Calculations on the Ru-O pair (Ru on Mo's site and interstitial O) in Mo (Im-3m) (108-site supercell) with r²SCAN yield a Ru-O distance (in the most stable configuration found) of 4.84 Å.